cubic TmH₂, (331) surface; r2SCAN; surface energy per unit area: 1.24 J/m^2
TiTaRe₂ (R-3m, rhombohedral), (01-18) surface; PBEsol; surface energy per unit area: 3.32 J/m^2
CsRbCdSnTe₄ (Fdd2, orthorhombic), (011) surface; r²SCAN+rVV10; surface energy per unit area: 0.17 J/m^2
MnFeNi2B4 (Pm), (10-1) surface; r2SCAN; surface energy per unit area: 2.37 J/m^2
LiCr(TeO₃)₂ (P3, trigonal), (0001) surface; r²SCAN+U (remark: may be polar); surface energy per unit area: 0.84 J/m^2
Ta10Ga5GeC2 (Pmma), (001) surface; r2SCAN; surface energy per unit area: 2.40 J/m^2
Ba₇HfZr₆O₂₁ (R-3, rhombohedral), (40-41) surface; r2SCAN; surface energy per unit area: 1.45 J/m^2
Mg₂ZnN₂ (R-3m, rhombohedral), (10-10) surface; r2SCAN; surface energy per unit area: 1.15 J/m^2
SrLaGa₃O₇ (Cmm2, orthorhombic), (110) surface; r2SCAN; surface energy per unit area: 1.53 J/m^2
Bi2CdSe4 (Fd-3m), (100) surface; r2SCAN; surface energy per unit area: 0.26 J/m^2
CuBSe₂ (Pna2₁, orthorhombic), (100) surface; r2SCAN; surface energy per unit area: 0.26 J/m^2
Sb₃AsO₆ (R-3m, rhombohedral), (21-31) surface; r²SCAN+rVV10; surface energy per unit area: 0.22 J/m^2
ordered BaZr₀.₇₅Ti₀.₂₅O₃ (I4mm, tetragonal), (001) surface; r2SCAN; surface energy per unit area: 1.15 J/m^2
Cu₃GeS₄ (I-42m, tetragonal), (213) surface; r²SCAN+rVV10; surface energy per unit area: 0.78 J/m^2
Sm₂B₄O₉ (P-1, triclinic), (101) surface; r2SCAN; surface energy per unit area: 0.95 J/m^2
La₃Ni₃Si₇ (Amm2, orthorhombic), (120) surface, nonmagnetic calculation; r2SCAN; surface energy per unit area: 1.39 J/m^2
Sc₂Si₂O₇ (P4₃2₁2, tetragonal), (001) surface; r²SCAN+rVV10; surface energy per unit area: 1.56 J/m^2
GeSiB₂As₄O₁₃ (P1, triclinic), (001) surface; r2SCAN (remark: may be polar); surface energy per unit area: 0.57 J/m^2
GeSb₂ (P-3m1, trigonal), (0001) surface; r²SCAN+rVV10; surface energy per unit area: 0.30 J/m^2
ordered Ca₃Al₂Sb₃.₅As₀.₅ (Pm, monoclinic), (001) surface; r2SCAN (remark: may be polar); surface energy per unit area: 0.64 J/m^2
Bi₂GaAsTe₆ (P3m1, trigonal), (01-14) surface; r²SCAN+rVV10; surface energy per unit area: 0.35 J/m^2
L12-ordered Fe₃Pt, (111) surface; r2SCAN; surface energy per unit area: 2.09 J/m^2
Cs3Bi2NbV2O12 (C2/c), (010) surface; r2SCAN (remark: perhaps lowered by a distortion); surface energy per unit area: 0.38 J/m^2
Mg₅Ag₂Sb₄ (I-4, tetragonal), (110) surface; r2SCAN; surface energy per unit area: 0.51 J/m^2